Calculated properties

optB88-vdW//r2SCAN+rVV10 predicts that the reaction N-H* + MoO2Cl2 → N-MoO2Cl* + HCl at a full inhibitor layer of benzotriazole (bound by benzotriazole + NH2* → C6H4N3* + NH3; 3.4 per nm²) on a-Si3N4 surface bearing 4.3 NH2 groups and 4.3 NH groups per nm² (surface cell area 1.16 nm²) (remark: not checked against measurements; a higher saddle may lie on the way; an unconfirmed saddle; its edge-sharing tetrahedra may be unusually reactive; one patch of a glass that a learned potential made; the slab has a lower form) has a transition-state energy relative to the separated reactants of 0.88 eV and a surface reaction barrier starting from the adsorbed state of 1.75 eV.

HSE06-D3(BJ)//r2SCAN+rVV10 gives the reaction O-H* + Mo(MeCp)(CO)2(NO) → O-Mo(CO)2(NO)* + MeCpH (Mo(MeCp)(CO)2(NO) = dicarbonyl(methylcyclopentadienyl)(nitrosyl)molybdenum) at a full inhibitor layer of (dimethylamino)trimethylsilane (bound by SiMe3(NMe2) + H* → SiC3H9* + C2H7N; 2.7 per nm²) on non-crystalline Al2O3 with 7.2 surface OH groups per square nanometer (surface cell area 1.11 nm²) (remark: not checked against measurements; from a constrained structure, not a true saddle; one patch of a glass that a learned potential made; the slab has a lower form) a transition-state energy relative to the separated reactants of 1.96 eV, a surface reaction barrier starting from the adsorbed state of 2.77 eV and a TS energy on the inhibited surface relative to that on the uninhibited surface, each at its best site of 1.76 eV.